First-principles data

At the vdW-DF-cx level, Sn at the Sb position (next to 2 Se and 4 Te) in a sheet of ScBiSb₂Se₃Te₃ (1 out of 4) (remark: doubtful) shows a WF of 5.5 eV.
At the PBE level, neutral O in an interstitial position in α-calcium pentafluoroaluminate (28-site supercell, all Δμ = 0 relative to the elemental phases) shows an E_f of 2.9 eV.
At the LDA level, monoclinic Ru₃Cu₄Al₃ (space group Pm, #6) shows a DOS within ~0.4 eV of E_F of 0.587 states/eV per atom.
According to rVV10, a sheet of PbCdTe2 (space group P63mc) (2 layers) has a cleavage energy of 1.0 J/m2.
According to LDA, Ge at the Sb position (site 5 of 6) in trigonal InGaSb₂ (space group P3m1, #156) (1 out of 18) (remark: doubtful) has a ΔE_sub of 0.4 eV.
At the SevenNet-0 (machine-learned potential) level, a (010)-oriented surface of monoclinic Pt₂GeSi (space group P2₁/m, #11) (7.3 Å thick layer) shows a γ_surf of 0.8 J/m2.
According to PBE, a (100)-oriented surface of monoclinic TaAsP (space group C2/m, #12) (8.0 Å thick layer) has a WF of 5.0 eV.
According to optB86b-vdW, a neutral Si antisite on the Cu site in tetragonal ZrCuSiAs (space group P4/nmm, #129) (32 atoms per supercell) has a DOS within ~0.4 eV of E_F of 0.316 states/eV per atom.